Computed values

crystal & symmetry & system & theory & remark & result \\
\hline
Ta2TiB6 & P6/mmm & - & r2SCAN meta-GGA & - & density 9.828 g/cm³; mean distance to the nearest neighbour 1.978 Å; lattice constant a 5.324 Å; lattice constant c 3.267 Å; mean distance from the Ti site to its 12 nearest neighbours 2.402 Å \\
LaNiGe3 (lanthanum nickel germanide) & I4mm, No. 107 & - & r2SCAN meta-GGA & - & volume 19 Å³/atom \\
SnSc2GeO7 & Cm, No. 8 & - & rigid-ion Morse (force field) & doubtful: it relaxed to a cell whose proportions differ from the given one's by over 8% & volume 14 Å³/atom \\
Zn2TeSe & Cm, No. 8 & - & HSE06 hybrid DFT & - & hole mass (harmonic mean over directions) 0.386 m_e; shear modulus (Hill average) 9.94 GPa; Young's modulus (Hill average) 27.35 GPa; highest zone-centre vibration of the computed cell 231.2 cm⁻¹; energy of mixing from ZnSe and ZnTe in the I4/m structure 20.82 meV/atom; Poisson's ratio (Hill average) 0.375 \\
intermetallic Mg2ScSn & P4/mmm, No. 123 & under 4 GPa pressure & r2SCAN meta-GGA & - & lowest optical phonon at the zone centre (negative if imaginary) 156.0 cm⁻¹ \\
intermetallic Ti5Cu & P4/mmm, No. 123 & - & MACE-MPA-0 (machine-learned potential) & - & lowest optical phonon at the zone centre (negative if imaginary) 96.70 cm⁻¹ \\
Pt2Pd2In & Immm & - & DFT (PBEsol) & - & lowest optical phonon at the zone centre (negative if imaginary) 63.87 cm⁻¹ \\
Zr2CdC (zirconium cadmium carbide) & P63/mmc, No. 194 & in the Zr2InC lattice & DFT (PBEsol) & - & resistivity from phonons at 300 K (in the basal plane) 29.95 μΩ cm; resistivity from phonons at 300 K (along c) 141.5 μΩ cm; electron-phonon coupling constant λ 0.611; electrons' mean free path at 300 K 4.170 nm \\
In4NPAs2 & R3m, No. 160 & -1% uniaxial strain parallel to [1-100] & SevenNet-0 (machine-learned potential) & - & energy relative to the unstrained cell 0.439 meV/atom; uniaxial stress, positive in tension -0.558 GPa \\
Ga3Al2BP6 & Pmm2, No. 25 & - & PET-MAD-S 1.6 (machine-learned potential) & - & shear modulus (Hill average) 58.67 GPa; Young's modulus (Hill average) 144.5 GPa; Poisson's ratio (Hill average) 0.231; Vickers hardness (empirical estimate) 8.859 GPa; longitudinal speed of sound in a polycrystal 7.026 km/s; transverse speed of sound in a polycrystal 4.155 km/s \\
CoSbTe & P213, No. 198 & - & DFT (PBEsol) & - & shear modulus (Hill average) 78.35 GPa; Young's modulus (Hill average) 190.7 GPa; elastic constant C11 248.6 GPa; elastic constant C12 44.12 GPa; elastic constant C44 65.50 GPa; highest zone-centre vibration of the computed cell 247.1 cm⁻¹ \\
intermetallic TiCoBi & F-43m, No. 216 & - & HSE06 hybrid DFT & without LO-TO splitting & top optical phonon 246 cm-1 \\
K5H4F & Immm, No. 71 & - & DFT-LDA & doubtful: it includes the strain energy of another functional's geometry & energy of formation -0.8 eV/atom \\
intermetallic Sr2PdCu & R3m, No. 160 & -3% biaxial strain parallel to (11-20) & r2SCAN meta-GGA & - & lattice constant a 4.297 Å; lattice constant c 22.72 Å; density 4.622 g/cm³; mean distance to the nearest neighbour 2.799 Å; shortest distance from Pd to its first shell of neighbours 2.491 Å; longest distance from Pd to its first shell of neighbours 2.523 Å \\
Sc3SeS & P2/m, No. 10 & - & SevenNet-0 (machine-learned potential) & - & lowest optical phonon at the zone centre (negative if imaginary) 66.76 cm⁻¹ \\
Mo4S3Se3Te2 & P3m1, No. 156 & - & rVV10 & - & bulk modulus 46 GPa \\
Hf5ZrO6 (hafnium zirconium oxide) & P-6, No. 174 & shear strain of +4.5% between the [1-100] and [0001] directions & SevenNet-0 (machine-learned potential) & without LO-TO splitting & top optical phonon 595 cm-1 \\
Pb4Se3Te & Cmmm, No. 65 & - & DFT-LDA & - & computed band gap 0.0 eV \\
NiMo3Se8 (nickel molybdenum selenide) & R-3, No. 148 & - & r2SCAN meta-GGA & doubtful & energy of formation -0.3 eV/atom \\
Au2Sr2PAs & P-6m2, No. 187 & - & WC & - & energy of formation -0.9 eV/atom \\
NaK3C4N4 & Pm, No. 6 & - & DFT (PBEsol) & doubtful: the cell and its end members may not have kept one structure & energy of mixing from KCN and NaCN in the Pnma structure 4.396 meV/atom \\
LiGaS2 (lithium gallium sulfide) & I-42d, No. 122 & - & G0W0+BSE & - & refractive index at 589 nm with excitons 2.271 \\
Fe2Ga2Ge (iron gallium germanide) & C2/m, No. 12 & - & r2SCAN meta-GGA & not the ground state & volume 15 Å³/atom \\
Al2InP2N & Imm2, No. 44 & - & PET-OMat-S+D3(BJ) (machine-learned potential) & - & bulk modulus 98 GPa \\
Rb2PtO2 & Immm & - & DFT (PBEsol) & - & volume 18 Å³/atom \\
intermetallic Co2Fe7 & P-31m, No. 162 & - & DFT (PBEsol) & doubtful: the cells may be in different spin or electronic states, so their differences needn't come from the stated change & volume 10 Å³/atom \\
Al5As4Sb & I-4 & - & r2SCAN meta-GGA & - & energy of formation -0.5 eV/atom \\
intermetallic WAl & P63/mmc, No. 194 & - & SCAN & - & volume 15 Å³/atom \\
intermetallic CaZn3Ga & I4mm, No. 107 & - & r²SCAN+SOC & - & density of states within about 0.2 eV of the Fermi level 0.369 states/eV per atom \\
K2CaPbO4 (potassium calcium lead oxide) & P2/m, No. 10 & - & SevenNet-l3i5 (machine-learned potential) & - & volume 16 Å³/atom \\
TaNbRh4Al6 & I4/mmm & - & DFT (PBEsol) & - & density of states within about 0.4 eV of the Fermi level 0.369 states/eV per atom \\
Au3Co2NiO6 (gold cobalt nickel oxide) & C2/m, No. 12 & - & DFT (PBEsol) & not the ground state & density of states within about 0.4 eV of the Fermi level 0.370 states/eV per atom; spin polarisation near the Fermi level 32.15 %; highest zone-centre vibration of the computed cell 615.3 cm⁻¹; largest spin moment on one atom 0.793 μB \\